Simulation summary

amorphous WO3, Ta on W's site, mean over sites by HSE06 (remark: this method failed its lab check; a learned potential made the glass) -> transition level above valence band (0/-1) 1.11 eV, transition level below conduction band (0/-1) 2.66 eV
amorphous HfSiO4, Nb on Hf's site, mean over sites by HSE06 (remark: this method failed its lab check; a learned potential made the glass) -> transition level above valence band (+1/0) 3.86 eV, transition level below conduction band (+1/0) 2.08 eV, transition level above valence band (0/-1) 4.84 eV, transition level below conduction band (0/-1) 1.10 eV
amorphous MgAl2O4, Ge on Al's site, mean over sites by HSE06 (remark: this method failed its lab check; a learned potential made the glass) -> transition level above valence band (+1/0) 4.06 eV, transition level below conduction band (+1/0) 1.11 eV, transition level above valence band (0/-1) 3.11 eV, transition level below conduction band (0/-1) 2.07 eV, transition level above valence band (+1/-1) 3.59 eV, transition level below conduction band (+1/-1) 1.59 eV
Zr18.18Al18.18O63.64 glass (at.%), interstitial C (C(i)), average over sites by r²SCAN (remark: the same calculation in HSE06 failed its lab check; a learned potential made the glass) -> transition level above valence band (+4/+3) 2.69 eV, transition level above valence band (+3/+2) 1.07 eV, transition level above valence band (+2/+1) 2.64 eV, transition level above valence band (+1/0) 2.55 eV, transition level above valence band (0/-1) 2.72 eV, transition level above valence band (-1/-2) 2.78 eV